According to transition-state theory on HSE06-D3(BJ)//r2SCAN+rVV10, the reaction Zn-O-H* + InMe3 → Zn-O-InMe2* + CH4 (next cycle's ligand exchange; following O-H* + ZnMe2 → O-ZnMe* + CH4 and then O-ZnMe* + H2O → O-Zn(OH)* + CH4; the grafted Zn is bonded to one O and one OH of the surface) on SiO2(101) (α-cristobalite, 4.9 single silanols/nm²) (1.63 nm² supercell) (remark: r2SCAN+rVV10 missed its lab check on barriers; a lower path may exist) has a log10 of the first-order rate constant in s⁻¹ for barrier crossing from the adsorbed state at 400 °C of 6.3.
At the ωB97M-V//ωB97X-D3(BJ) level, the gas-phase ion-pair formation e⁻ + MnCp(CO)(N2) → Mn(CO)(N2)⁺ + Cp⁻ + e⁻ (remark: not checked against measurements; a ground state's spin is unsure) shows a minimum energy thermochemically required for the reaction at 0 K of 7.75 eV.
At the ωB97M-V/SMD//B3LYP-D4 level, the aqueous cleavage of the Si-Ge bond of SiF3-Ge(SiH3)3 (a cluster model of SiGe) by HF (3 further explicit waters, etchant at 1 mol/L, associative path) (remark: this method missed its lab check; the change with temperature is unreliable; B3LYP-D4 and ωB97M-V disagree, so the saddle may be misplaced; ωB97M-V's barriers for Ge and SiGe are far above those from measured etch rates) shows a Δ‡G at 80 °C (greatest increase from the reactants or any preceding local minimum) of 71.9 kJ mol⁻¹ and a log10 of the per-bond transition state theory rate in s⁻¹ at 80 °C in 1 M etchant of 2.2.
At the optB88-vdW on rev-vdW-DF2 geometries level, an ordered monolayer of the phosphonic acid C11H23O3P (R-PO(OH)2 → RPO3H* + H*, R = undec-10-enyl, H* on a surface anion) on clean (001) surface of monoclinic WO3 (molecules packed at 1.84 per nm², 1 to a cell) (remark: this kind of calculation missed its lab check; such changes were mostly too negative; protons moved, so the layer isn't quite the equation's product) shows a work function change upon coating (vacuum level shift, no band bending) of -1.00 eV.
At the optB88-vdW//rev-vdW-DF2 level, the reaction 19/13 ZrAl3(s) + ZrCpCl3(g) → 11/13 Al4C3(s) + 32/13 ZrC(s) + 1/2 [AlCl3]2(g) + 5/2 H2(g) (remark: this method missed its lab check, putting depositions too far uphill) shows a ΔE_elec of reaction of -2.58 eV, a ΔrG at 200 °C, pi = 1 bar for every gas of -4.05 eV, a ΔrG at 300 °C, pi = 1 bar for every gas of -4.22 eV and a ΔrG at 400 °C, pi = 1 bar for every gas of -4.40 eV.
At the LAK on r2SCAN geometries level, a Ga atom (bonded to 5 O; 2.42 Å from the defect) at interstitial H (charge -1; as a hydroxyl; nearest metals In at 2.4 Å, Ga at 2.4 Å, Ga at 2.5 Å, Ga at 2.8 Å and Ga at 3.1 Å) in amorphous InGaO_x (In/Ga = 1/1) (remark: such values missed their lab check; a learned potential made the glass; it may ionize in a larger cell; metals trap two of the electrons, and in HSE06 such forms are almost never as stable as charge +1) shows a ⁷¹Ga C_Q of 13.7 MHz.
According to rev-vdW-DF2, NH2/ScSi(010) (Sc/Si-terminated, axis convention c < a < b) has a shortest N–Sc bond length between adsorbate and surface of 2.26 Å and a nitrogen–hydrogen bond length in the adsorbate of 1.03 Å.
According to HSE06 on r2SCAN+rVV10 geometries, ZB Al0.67Sc0.33N:Si,C (8.33% of cations replaced by Si, 8.33% of anions by C) (0 GPa, Al28Sc16Si4C4N44 quasirandom supercell, single configuration) (remark: this method missed its lab check) has a theoretical band-gap energy (counting any defect levels) of 2.68 eV.
According to r2SCAN+rVV10 with PBEsol's Born charges and ε∞, SrHfO3 perovskite (1 W_Hf + 1 Sr vacancy per 8 f.u.) (most stable configuration found, fully relaxed, P1 symmetry, pseudocubic a ≤ b ≤ c, clamped single-domain values at 0 K) (remark: not checked against measurements; the cell is polar, so this may be a frozen ferroelectric's response) has a large-signal permittivity along a over ±1 MV/cm of 38.9, a P(1 MV/cm) − P(0) along a in the stiffer sense of 3.25 μC/cm2, an energy storage density at 1 MV/cm along the a axis, in the stiffer sense of 1.59 J/cm³, a P_ind at 1 MV/cm along the more polarizable of +a and −a of 3.46 μC/cm2 and an energy storage density at 1 MV/cm along the a axis, in the softer sense of 1.73 J/cm³.
At the PBEsol on rescaled r2SCAN geometries level, Cl_i in N1 Nb2 [P-31m] (Cl on the N site with the host atom pushed off it, p(Cl2) = 1 bar, assuming no compound formation) (remark: not checked against measurements; the lowest interstitial has a host atom off its site, which may take a high barrier to reach; in the undisturbed crystal it would dissolve less, bind to vacancies more strongly and perhaps move faster) shows a base-10 logarithm of the solid solubility of chlorine at 100 °C in atoms per matrix atom of -51.5, a base-10 logarithm of the solid solubility of chlorine at 400 °C in atoms per matrix atom of -30.7 and a base-10 logarithm of the solid solubility of chlorine at 800 °C in atoms per matrix atom of -21.0.
At the r2SCAN+rVV10 level, the reaction Si-H + HCl → Si-Cl + H2 of one molecule with one Si-H bond in amorphous H12Si108 (a-Si:H, 10 at.% H) (lowest-lying among such bonds considered) (remark: barely checked against measurements; a learned potential made the glass; some cells of the glass have a lower form; probably about 0.2 eV too low, to judge by coupled cluster on molecules; a higher saddle may lie on the way) shows a transition-state energy relative to the gas-phase molecule and pristine glass of 0.59 eV.
According to HISS, near-interface O interstitial in the o-Hf0.5Zr0.5O2(100)/a-Al2O3 stack (amorphous Al2O3 layer, 4.1 Å away from interface 1, bonded to 3 aluminum atom(s) when the charge is 0 and 3 when it is -2) (remark: one site in one model; a metastable level in HSE06; its depth differs with its charge; the same calculation in HSE06 missed its lab check) has a trap level Et(-1/-2) referenced to EV of orthorhombic Hf0.5Zr0.5O2 of 2.18 eV.